{"compound": "AcKS2", "space_group": "I4_1/amd", "method": "the Bethe-Salpeter equation (on r2SCAN's bands)", "BSE-calculated electron–hole binding energy of the lowest-lying spin-singlet exciton [eV]": 0.306, "lowest bright exciton oscillator strength for optimally polarised light [per nm³]": 0.8, "first bright exciton's total oscillator strength [per nm³]": 0.53, "splitting between the lowest singlet and the first non-dark singlet [meV]": 90, "energy of the first bright exciton relative to the lowest singlet exciton [meV]": 90}